Q: What does r2SCAN+SOC give for a Cs3GaF6(11-20) slab in R-3, #148 (10.1 Å film) (remark: doubtful: it includes the strain energy of another functional's geometry)?
A: The specific surface energy is 0.3 J/m2.

Q: What does MACE-MPA-0 (machine-learned potential) give for a V4CrMn(110) slab in P4/mmm, #123 (4.1 Å film)?
A: The specific surface energy is 2.6 J/m2.